DFT results

fluorinated wurtzite ZnO(10-10), with 11.9 F per nm², ligand transfer F* + HBr → Br* + HF, which hands Br to a top Zn atom (originally bonded to 4 F and 1 O), 1.34 nm² cell | r2SCAN+rVV10 (remark: the surface is metastable, as it has a lower form) | length of the new Br-Zn bond in the product 2.42 Å